Task: estimate the G0W0@r2SCAN result for monoclinic Al₂Na₃O₁₂P₃ (space group C2/c) (gap: G0W0, wavelength: 193, thickness: 500).
Answer: calculated G0W0 band gap used for the scissor correction of the spectrum 8.94 eV

Q: What does r2SCAN meta-GGA give for orthorhombic Mn₃Fe₆Ga₃Ge₂ (manganese iron gallium germanide) (space group Pmmm)?
A: The mass per unit volume is 7.82 g cm⁻³, the formation energy with respect to competing phases is 40 meV/atom, the cohesion energy is 3.97 eV atom⁻¹ and the density of states at the Fermi level is 0.47 per eV per atom.

Task: estimate the DFT code (PBEsol) result for TiN: the TiN(001) surface with 1 Cl and 2 O added, and 1 N removed, structure dd34a2.
Answer: E − E_start -5.67 eV

Q: What does DFT (PBE) give for the Si(O)–O–Si dimer capped with H (left) and CN (right) at a strain of +1%?
A: The strain and steric energy penalty is 0.89 eV per dimer and the ionization energy (IE) is 6.64 eV.

Q: What does rev-vdW-DF2 give for matlockite-type BaIF (space group P4/nmm)?
A: The enthalpy of formation is -3.02 eV atom⁻¹.

Task: estimate the r2SCAN meta-GGA result for Pt3Cu2Ga (space group C2/m).
Answer: enthalpy of formation -0.21 eV atom⁻¹

Task: estimate the HSE06 hybrid DFT result for Be3Te2I2 (space group I-42d).
Answer: calculated min. direct gap 3.41 eV

Q: What does r2SCAN meta-GGA give for double perovskite Ba₂MgO₆W?
A: The calculated band gap is 3.33 eV.

Q: What does r2SCAN meta-GGA give for the (110) surface of monoclinic HfZr₂ intermetallic (space group Cm)?
A: The γ_surf is 2.06 J/m².

Q: What does r2SCAN meta-GGA give for an interstitial H atom in tetragonal Lu₃Y₂Pt₂Sn intermetallic (space group I-42m)?
A: The Eb of one added H atom is 1.22 eV, the relaxation volume of one H interstitial is 0.1 Å^3 and the change in total magnetization of the cell upon insertion of one H atom is -0.69 μ_B.

Task: estimate the r2SCAN+rVV10 result for the (211) surface of cubic YPd₃S₄ (yttrium palladium sulfide) (space group Pm-3n).
Answer: γ_surf 1.01 J/m²

Task: estimate the r2SCAN+rVV10 result for monoclinic CaSnS₂ (calcium tin sulfide) (space group P2₁/c).
Answer: mass per unit volume 3.84 g cm⁻³, formation energy with respect to competing phases 61 meV/atom and cohesion energy 4.40 eV atom⁻¹

Q: What does VASP (PBEsol with hybrid band edges) give for CuI grown at 350 °C (anion share 0.69) with Se at a doping level of 10^19.25 cm⁻³?
A: The common logarithm of the number of holes per cubic centimeter is 18.94, the log10 of the compensating charge concentration in cm⁻³ is 19.01, the solid solubility as log10(atoms/cm³) is 17.27 and the thermodynamic supersaturation is 0.128 eV.

Task: estimate the r2SCAN+rVV10 result for the cubic Ba₃NPo (211) surface (space group Pm-3m).
Answer: E_vac − EF 2.36 eV

Q: What does r2SCAN meta-GGA give for SrPt3 (space group R-3m)?
A: The mass per unit volume is 14.49 g cm⁻³, the formation energy with respect to competing phases is -8 meV/atom, the cohesion energy is 5.49 eV atom⁻¹ and the density of states at the Fermi level is 0.54 per eV per atom.

Q: What does RPBE give for the (010) surface of monoclinic AgCuZnCl₄ (silver copper zinc chloride) (space group Pc) (remark: relaxed again to an a axis 7% longer than its try's)?
A: The O adsorption energy (RPBE) is 3.15 eV.

Q: What does r2SCAN meta-GGA give for orthorhombic Ba₃Nd₈O₂₀PbPd₄ (space group Pnc2)?
A: The mass per unit volume is 7.72 g cm⁻³ and the formation energy with respect to competing phases is 19 meV/atom.

Task: estimate the VASP (PBEsol) result for ZnTe grown at 1000 °C and anion share 1 with Li and S doping concentrations of 10^17.35 and 10^19.5 cm⁻³.
Answer: common logarithm of the number of holes per cubic centimeter 19.50, log10 of the compensating charge concentration in cm⁻³ 15.19 and thermodynamic supersaturation -0.320 eV

Q: What does r2SCAN+rVV10 give for tetragonal Yb₂HfZrSb₂ (ytterbium hafnium zirconium antimonide) (space group P-4m2)?
A: The atomic volume is 25.3 A^3/atom.

Q: What does VASP (PBEsol with hybrid band edges) give for WS₂ grown at 525 °C (anion share 0.6) with Ta at a doping level of 10^20.6 cm⁻³ (remark: an upper limit)?
A: The log10 of the compensating charge concentration in cm⁻³ is 12.

Experiment gives Na3O4P (P-421c) a formation enthalpy of -1913.6 kJ/mol (298 K).
Q: What does r2SCAN meta-GGA give for tetragonal Na₃O₄P (space group I-42m)?
A: The enthalpy of formation is -2.32 eV atom⁻¹.

Task: estimate the r2SCAN meta-GGA result for a native O interstitial in orthorhombic Ba₅Nb₂O₁₀ (barium niobium oxide) (space group C222₁).
Answer: Eb of one added O atom 0.87 eV, relaxation volume of one O interstitial 3.0 Å^3 and change in total magnetization of the cell upon insertion of one O atom 0.00 μ_B

Task: estimate the r2SCAN meta-GGA result for the (110) surface of ScOF (space group Fddd).
Answer: γ_surf 0.72 J/m²

Task: estimate the r2SCAN+D4 result for trigonal AgCuI₂ (silver copper iodide) (space group P3m1).
Answer: calculated band gap 1.33 eV